Computed values

compound, system, method, remark, result
"free-standing (112)-oriented anatase TiO2 film (I41/amd, 6 cation layers thick)", adsorbate density 4 H2O/29 Å² on each face, one-shot HSE06 on r2SCAN+rVV10 orbitals and geometries, this method missed its lab check; some molecules are loosely bound and turn easily; sensitive to the arrangement of H; the k-mesh can miss a band edge, "ionisation energy (from the bulk band edge, mean of both faces) 7.96 eV"
"Ta(NMe2)5 adsorbed on TiN(111), with a full layer of O in the places of the next N, and H on one O in three", "molecular adsorption, coverage 0.62 nm⁻²", r2SCAN+rVV10, "an idealized termination; at best metastable, as a reacted form is lower in r2SCAN+rVV10", "shortest hydrogen bond (O-H···N, from the surface's H to the acceptor) 1.88 Å; largest change in Ta-N bond length on adsorption 0.062 Å; largest change in C-N bond length on adsorption 0.027 Å; largest change in C-H bond length on adsorption -0.010 Å"